Calculations on ScIn3Ga2N6 (P3m1) with DFT-PBEsol yield a c13 of 97.78 GPa, a c33 of 265.7 GPa, a c44 of 48.25 GPa, a Poisson's ratio from the Hill-averaged bulk and shear moduli of 0.324, a polycrystalline longitudinal elastic wave velocity vl of 6.124 km s⁻¹ and a polycrystalline shear wave velocity of 3.126 km s⁻¹.
With SG4, we obtain for tetragonal magnesium tin nitride (I41/amd) a cell volume per atom of 11.1 Å^3/atom.
Calculations on tetragonal B3N2P (I-4m2) (+1.5% biaxial strain parallel to (110)) with DFT-r2SCAN (remark: without LO-TO splitting) yield a maximum zone-center phonon frequency (no LO-TO splitting) of 1027 cm-1.
Calculations on Ti2Cu3Ga (R-3m) with r2SCAN+D3(BJ)-ATM yield a formation energy of -0.27 eV atom⁻¹.
With GFN1-xTB (tight binding), we obtain for Ti4BN3 (R-3m) a cell volume per atom of 9.6 Å^3/atom.
Calculations on monoclinic In3TiN4 (Pm) with DFT-r2SCAN yield a density of 6.205 g/cc, a ⟨dNN⟩ of 2.048 Å, a lattice constant a of 5.646 Å, a lattice parameter b of 3.474 Å, a c-axis length of 6.117 Å and a conventional unit-cell parameter β of 90.28 degrees.
With DFT-HSE06, we obtain for orthorhombic SnInZr (Cmcm) a formation energy of -0.43 eV atom⁻¹.
With DFT (LDA), we obtain for lonsdaleite elemental silicon a calculated Eg^dir of 1.002 eV. Measurements on Si (Fd-3m) find a smallest direct gap of 3.4 eV (298 K, at Γ).
Calculations on Heusler SnCo2Mn (-3% biaxial strain parallel to (001)) with PET-OMat-S (machine-learned potential) yield a strain energy of 16.29 meV/atom and an average in-plane stress (tensile positive) of -6.037 GPa.
With DFT-PBEsol, we obtain for cubic SnLu3C (Pm-3m) a DOS within ~0.2 eV of EF of 0.388 states/eV per atom, a ħω_p (directional average) of 3.400 eV and a bulk resistivity × MFP, directional mean of 20.66 10⁻¹⁶ Ω m².
Calculations on antiperovskite La3InN (Pm-3m) with r2SCAN+SOC yield a DOS within ~0.4 eV of EF of 0.491 states/eV per atom.
With DFT-HSE06, we obtain for chalcopyrite zinc germanium diphosphide (-1% biaxial strain parallel to (110)) a minimum optical phonon frequency ω_min at the Γ point (imaginary modes negative) of 98.58 cm-1.
Calculations on CdGeTeO6 (P312) with DFT-PBEsol (remark: without LO-TO splitting) yield a maximum zone-center phonon frequency (no LO-TO splitting) of 684 cm-1.
Calculations on ZrPt3S3Se5 (Pm) with r2SCAN+D3(BJ) yield a formation energy of -0.73 eV atom⁻¹.
With r2SCAN+rVV10, we obtain for tetragonal FeZnSb (P4/nmm) (using the CuFeSb cell parameters) a DOS within ~0.2 eV of EF of 0.378 states/eV per atom, a spin polarization near the Fermi level of -20.51 % and a largest local magnetic moment (spin contribution) of 2.760 μ_B.
Calculations on tetragonal Cu3WTi4 (P4/mmm) with PET-OMat-S (machine-learned potential) yield a Voigt–Reuss–Hill shear modulus of 40.09 GPa, a modulus of elasticity (Hill average) of 109.0 GPa, a c11 of 171.1 GPa, a c12 of 129.4 GPa, a c13 of 108.6 GPa and a c33 of 144.9 GPa.
With DD-r2SCANH, we obtain for rhombohedral Al3Ga4PAs6 (R3m) (+3% uniaxial deformation along [0001], cell otherwise fixed) a calculated Eg^dir of 1.623 eV.
Calculations on cubic strontium hexafluorogermanate (Fm-3m) (+1.2% biaxial strain parallel to (111)) with rev-vdW-DF2 yield a cell volume per atom of 19.2 Å^3/atom.
Calculations on cubic GaAlNb6 (Pm-3) with SOGGA yield a formation energy of -0.21 eV atom⁻¹.
With r2SCAN+D3(BJ)-ATM, we obtain for monoclinic Lu5Y3O4 (C2) a formation energy of -2.04 eV atom⁻¹.
With PBEsol+D3(BJ), we obtain for SrAl (P63/mmc) a cell volume per atom of 34.1 Å^3/atom.
Calculations on tetragonal Al2CuTi3 (P4/mmm) with optPBE-vdW yield a ρλ figure of merit for basal-plane transport of 11.06 10⁻¹⁶ Ω m², a (ρλ)_c of 19.52 10⁻¹⁶ Ω m², a Poisson's ratio from the Hill-averaged bulk and shear moduli of 0.278, a polycrystalline longitudinal elastic wave velocity vl of 6.510 km s⁻¹, a polycrystalline shear wave velocity of 3.607 km s⁻¹ and an elastic-constant Debye temperature TD of 478.2 K.
With HSEsol, we obtain for monoclinic NaK3N4F2 (Cm) a calculated energy band gap of 0.00 eV.
Calculations on monoclinic Zn2TiSi (C2/m) with HSE12+SOC yield a DOS within ~0.4 eV of EF of 0.220 states/eV per atom.
Calculations on monoclinic TaTl2RbO4 (Cm) with DFT (LDA) yield an effective mass of electrons of 0.80 m₀.
With OFR2, we obtain for Mn5Si (Cmmm) a DOS within ~0.2 eV of EF of 1.099 states/eV per atom, a spin polarization near the Fermi level of 43.47 % and a largest local magnetic moment (spin contribution) of 2.275 μ_B.
With HISS, we obtain for VMnAl (I4mm) a calculated energy band gap of 0.00 eV.
With DFT-PBEsol, we obtain for orthorhombic TaHfCN (Pmma) a formation energy of -1.08 eV atom⁻¹.
Calculations on monoclinic Ga2TeSSe (Cc) with DFT-r2SCAN yield a total (electronic + ionic) dielectric constant of 8.6.
Calculations on hexagonal In2ZnCu (P63/mmc) (using the IrZnIn2 cell parameters) with DFT-r2SCAN (remark: doubtful) yield a DOS within ~0.2 eV of EF of 0.276 states/eV per atom.
With vdW-DF-cx, we obtain for orthorhombic Ni3S (Cmcm) (using the Pd3S cell parameters) a DOS within ~0.2 eV of EF of 1.736 states/eV per atom.
Calculations on ErAuCu4 (F-43m) with DFT-HSE06 yield a calculated energy band gap of 0.00 eV.